{"compound": "triclinic Pd₃Se₄", "space_group": "P1̄, no. 2", "system": "tellurium substitutional on selenium (5-fold site), 1 out of 20", "method": "DFT-r2SCAN", "remark": "doubtful: it includes the strain energy of another functional's geometry", "substitution energy [eV]": 0.07}